Crystal & Space group & Case & Functional & Result \\
\hline
WNiSi (001) & Pnma, no. 62 & 3.5 Å thick film & HISS & computed VBM–CBM gap 0.00 eV \\
YAuBi$_2$ & - & (101) thin film, t$_{film}$ ≈ 8 Å, surface ∥ parent {112}_tet, Sn replacing the outermost Bi & BEEF-vdW & E$_{vac}$ − E$_F$ 4.48 eV \\
Ba$_4$Ti$_3$O$_{10}$ & Fmm2, no. 42 & - & r²SCAN & computed widest DOS gap near the Fermi level E$_F$ 2.731 eV; computed occupied-unoccupied gap 2.731 eV \\
Zr7CN6 & C2/m & neutral Zr vacancy (site 1 of 4), 42-atom cell & r²SCAN & electronic density of states near the Fermi level (within about 0.4 eV) 0.260 states/eV per atom \\
Ni$_7$In$_3$ & C2/m, no. 12 & - & r2SCAN+rVV10 & enthalpy of formation -0.05 eV per atom \\
IrCo & - & (010) thin film, approximately 8 Å in thickness, {0001}-oriented with respect to the parent hexagonal axes & r²SCAN & electronic density of states near the Fermi level (within about 0.2 eV) 1.182 states/eV per atom; spin polarization near the Fermi level -9.55 %; largest local magnetic moment (spin contribution) 2.022 μ_B \\
Cu$_2$AgAuGa$_4$O$_8$ & C2/m, no. 12 & - & GGA-PBEsol & bulk modulus 165 GPa \\
Mg3Y2Cu & P63/mmc & (10-10) surface, 15.2 Å film & HSE & electronic density of states near the Fermi level (within about 0.2 eV) 0.647 states/eV per atom \\